Within PBEsol+D3, LiLa2AuO2S2 (P-4m2) is found to have an atomic volume of 17.2 Å³/atom.
CrCu3 (I4/mmm) was studied in SevenNet-l3i5 (machine-learned potential) (remark: not the ground state), where its atomic volume equals 12.5 Å³/atom.
Within DFT (PBEsol), Ca6AlSnO2 (Fm-3m) is found to have an atomic volume of 21.9 Å³/atom.
Within DFT (PBEsol), La2Mn4RhB4 (Fmmm) is found to have an atomic volume of 12.9 Å³/atom.